Sn₂PtS₆ (C2/m) | rev-vdW-DF2 | hole effective mass (harmonic mean over directions) 0.768 m_e | G_Hill 26.81 GPa | modulus of elasticity (Hill average) 66.01 GPa | Poisson's ratio (Voigt–Reuss–Hill average) 0.231
Mo₃GeSi₅(010) slab (Imm2), 4.8 Å film | DFT-HSE06 | calculated E_gap 0.0 eV
HfW₃N₂ (P4mm), C substituting for N (C_{N}) (next to 4 Hf and 2 W), 1 in 8 | mBEEF | electronic density of states near the Fermi level (within about 0.4 eV) 0.331 states/eV per atom
TiAu₂Sn (P4/mmm) | DFT-r2SCAN | electronic density of states near the Fermi level (within about 0.4 eV) 0.651 states/eV per atom